* trigonal LuLiSTe (P3m1, trigonal), (11-20) surface, 12.2 Å thick film: DFT (PBEsol) electron affinity χ 3.2 eV
* rhombohedral InNaSe2 (R-3m, rhombohedral), (11-20) surface, 9.9 Å thick film: LAK (remark: doubtful: it includes the strain energy of another functional's geometry) surface energy σ 0.4 J m-2
* rutile SnO2 (P42/mnm, tetragonal), Ni substituting for Sn, 1 out of 8: DD-r²SCANH (remark: doubtful) theoretical widest gap in the density of states around E_F 2.275 eV [expt.: undoped SnO2 (rutile, P42/mnm): band gap 3.5 eV]
* NiAlGe (F-43m), (110) surface, 5.9 Å film: r²SCAN+rVV10 E_vac − E_F 4.7 eV
* tetragonal Al3Ga4ZnSr2 (P-4m2, tetragonal), neutral Ga vacancy (site 3 of 3), 30-atom supercell: r²SCAN+SOC D(E) averaged from about 0.4 eV below to about 0.4 eV above E_F 0.265 states/eV per atom
* Co2HfSi2 (I4/mmm), Sr substituting for Hf, 1 in 5: DFT (PBEsol) D(E) averaged from about 0.4 eV below to about 0.4 eV above E_F 0.565 states/eV per atom
* monoclinic Hf3ScTe8 (C2/m, monoclinic), neutral interstitial N atom, 24-atom supercell: optB88-vdW D(E) averaged from about 0.4 eV below to about 0.4 eV above E_F 0.385 states/eV per atom
* rhombohedral ZrInTlBr6 (R3, rhombohedral): rev-vdW-DF2 electron effective mass 1.60 m0
* Zr4Co7Ge6 (Im-3m): EV93 D(E) averaged from about 0.4 eV below to about 0.4 eV above E_F 0.575 states/eV per atom
* monoclinic TlNa2As (P21/m, monoclinic): HSE06 hybrid DFT theoretical direct band gap 0.655 eV
* tetragonal Ga4Mn2Y (I4/mmm, tetragonal), (101) surface, 12.1 Å thick film: HSE06 hybrid DFT (remark: doubtful: it includes the strain energy of another functional's geometry) surface energy σ 0.7 J m-2
* tetragonal HfSb2 (I4/mcm, tetragonal), (101) surface, 9.0 Å thick film: optPBE-vdW E_vac − E_F 4.9 eV
* orthorhombic Sn4Cu4PdNi7 (Pmmm, orthorhombic): r2SCAN meta-GGA D(E) averaged from about 0.4 eV below to about 0.4 eV above E_F 0.538 states/eV per atom, ΔH_mix relative to Pd2CuSn (Pmmm) and Ni2CuSn (Pmmm) 14.14 meV atom⁻¹
* orthorhombic Li2FrAs (Pmmn, orthorhombic), (010) surface, 17.6 Å thick film: HSE06 hybrid DFT electron affinity χ 1.8 eV
* rhombohedral GaNaCs2F6 (R-3m, rhombohedral): HSE06 hybrid DFT a 6.287 Å, lattice constant c 30.51 Å [expt.: a = 6.22, c = 30.19 Å (12L elpasolite, Cs2NaCrF6 type)]
* InRuLa3, film, in (10-10) orientation,, roughly 13 angstroms thick, using the ordered phase's crystallographic axes: DFT (PBEsol) D(E) averaged from about 0.2 eV below to about 0.2 eV above E_F 0.868 states/eV per atom
* monoclinic ordered Ga0.375Al0.625As (Cm, monoclinic), neutral As vacancy (site 6 of 6), 32-atom supercell: DFT (PBEsol) (remark: doubtful: the moment doesn't fit the electron count, so bands are partly filled on this k-mesh) cell spin magnetic moment 0.554 μ_B, maximum local spin moment 0.040 μ_B
* MgScGaS4 (Imma), Te substituting for S (next to 1 Ga, 1 Mg and 2 Sc), 1 in 16: HSE06 hybrid DFT a 7.422 Å, lattice parameter b 7.407 Å, lattice constant c 10.53 Å, ⟨d_NN⟩ (dopant site, 4-fold coordination) 2.749 Å, ΔV/V (per-atom volumes) 2.746 %
* tetragonal MnTaTi2 (P4/mmm, tetragonal), Zr substituting for Ti, 1 out of 16: DFT (PBEsol) substitution energy E_sub 0.6 eV
* cubic Mg4SiGeSe8 (F-43m, cubic): WC (remark: doubtful: it includes the strain energy of another functional's geometry) E_form -0.8 eV per atom
* monoclinic In3Ag8 (C2/m, monoclinic), (110) surface, 11.2 Å thick film: HISS D(E) averaged from about 0.2 eV below to about 0.2 eV above E_F 0.244 states/eV per atom
* tetragonal TlAuS2 (P4/mbm, tetragonal), (100) surface, 3.7 Å thick film: HISS+SOC (remark: doubtful: it includes the strain energy of another functional's geometry) surface energy σ 0.2 J m-2
* tetragonal InScSr (P4/nmm, tetragonal), (100) surface, 12.3 Å thick film: r2SCAN meta-GGA theoretical direct band gap 0.234 eV
* tetragonal IrY2Si2 (P4/mbm, tetragonal): r2SCAN meta-GGA average volume per atom 19 Å3/atom
* cubic NiRhScY (F-43m, cubic): HSE12s D(E) averaged from about 0.4 eV below to about 0.4 eV above E_F 0.496 states/eV per atom
* rhombohedral ZnHf2C (R-3m, rhombohedral): r²SCAN+D3(BJ) D(E) averaged from about 0.2 eV below to about 0.2 eV above E_F 0.411 states/eV per atom, Fermi velocity averaged over the Fermi surface 4.475 10⁵ m/s
* trigonal GeTe (P3m1, trigonal), isolated sheet, layer number N = 1: HSE06 hybrid DFT theoretical direct band gap 2.809 eV
* SrMgPdGe2 (I-4m2): DFT (PBEsol) (remark: without LO-TO splitting) highest Γ-point phonon frequency 281 cm⁻¹
* Hf5Sn3 (P63/mcm), neutral Sn interstitial, 32-atom cell: r²SCAN+rVV10 D(E) averaged from about 0.4 eV below to about 0.4 eV above E_F 0.468 states/eV per atom
* tetragonal Ir2TiCaGe (I-4m2, tetragonal), neutral Ir vacancy, 25-site supercell, all Δμ = 0 relative to the elemental phases: r²SCAN+SOC (remark: doubtful: it includes the strain energy of another functional's geometry) E_f 2.4 eV
* LuBiO2 (R-3m), (11-20) surface, 6.8 Å film: DFT (PBEsol) surface energy σ 1.0 J m-2
* antiperovskite Ca3SnO (Pm-3m): B3LYP theoretical widest gap in the density of states around E_F 0.866 eV, theoretical gap between the highest occupied and lowest unoccupied levels 0.866 eV